Simulation summary

[DFT-HSE06] GeSSe2TeZn3, nanosheet: calculated direct gap Eg,dir = 2.084 eV
[rev-vdW-DF2] MoTe4Ti [P-6m2]: V/N = 26.1 Å³/atom
[DFT (LDA)] ordered Sn0.125Ge0.875Se [Cm], [100] axis strained uniaxially by +1%: calculated direct gap Eg,dir = 0.768 eV
[PET-OMat-S (machine-learned potential)] GaVC2 [R3m]: V/N = 12.3 Å³/atom
[DFT-PBE] Fe8Lu6Mn15 [Fm-3m]: unit-cell edge length a = 11.76 angstrom
[PBE+D3(BJ)] ordered W0.75Mo0.25S0.5Se1.5 [P3m1], [1-100] axis strained uniaxially by -2%: energy relative to the unstrained structure = 5.102 meV/atom, stress along the uniaxial loading direction (positive for tension) = -4.237 GPa
[PET-OMat-S (machine-learned potential)] BaSrHf2O6 [P4/mmm], +1% uniaxial strain along [110] (remark: doubtful: the cells may differ in a second way, such as a distortion that only some of them made, so their differences needn't come from the stated change): V/N = 14.6 Å³/atom
[DFT (LDA)] In3GaSe2S2 [P3m1], -3.6% biaxial strain in the (0001) plane: mh* (harmonic average over directions) = 0.406 m_e